Simulation summary

AcNiC2 in P4/nmm, (112) surface plane, spin polarization neglected; r2SCAN meta-GGA; E_surf: 0.64 J/m^2
Fe2RhPd in P4mm; r2SCAN meta-GGA; ρ_calc: 9.89 g cm⁻³; energy relative to the most stable decomposition products: 100 meV per atom; cohesion energy: 4.81 eV per atom; total DOS at the Fermi energy: 0.33 per eV per atom
SrCu2GeSe4 in Ama2; r2SCAN meta-GGA; m*e along the lightest axis: 0.43 m0; electron effective mass in the heaviest direction: 1.18 m0; splitting between the lowest and next conduction bands at the conduction band minimum: 0.74 eV; smallest vertical gap to the next band up among states near the conduction band edge: 0.49 eV; energy separation between the CBM and the opposite-spin conduction band edge: 0.00 eV; lowest hole effective mass in any crystal direction: 0.44 m0
AgTaF8 in Pbcn; r²SCAN+rVV10; formation energy: -2.54 eV per atom
Ti9Nb9Zn17Ga37 in Cmmm, spin polarization neglected; r2SCAN meta-GGA; ρ_calc: 7.52 g cm⁻³; cohesion energy: 3.52 eV per atom; total DOS at the Fermi energy: 0.255 per eV per atom
MoO3 in P212121; r²SCAN+U; ρ_calc: 3.50 g cm⁻³; energy relative to the most stable decomposition products: 20 meV per atom; vs experiment: MoO3 (Pnma): density 4.69 g/cm³ (298 K)
Y5Ni2 in C2/c, (11-1) surface plane, spin polarization neglected; r2SCAN meta-GGA; E_surf: 1.14 J/m^2
CdI2-type SnSe2; r²SCAN+rVV10; formation energy: -0.44 eV per atom; vs experiment: formation enthalpy -125 kJ/mol (298 K)